- HfZrPtS6 (space group P3m1, #156): r2SCAN+D3(BJ) D_calc 5.741 g cm⁻³, avg. NN distance rNN 2.493 Å, unit-cell parameter a 3.605 Å, c-axis lattice parameter 16.89 Å, average nearest-neighbor distance at the 6-coordinate Zr site 2.549 Å
- CuIn3Bi3 (space group Fmm2, #42): r2SCAN formation enthalpy 0.16 eV atom⁻¹
- NbWMn2 (space group Pm-3m): LDA DOS near EF (about ±0.4 eV) 1.371 states/eV per atom
- Ta4Ag (space group I4/m, #87): SevenNet-l3i5 (machine-learned potential) (remark: doubtful: it relaxed to a cell whose proportions differ from the given one's by over 8%) elastic constant C44 52.84 GPa, Poisson's ratio νH in the Hill approximation 0.408, longitudinal sound velocity vl (polycrystalline) 3.601 km/s, polycrystalline transverse sound velocity 1.418 km/s, Debye temperature ΘD from the average sound velocity 181.4 K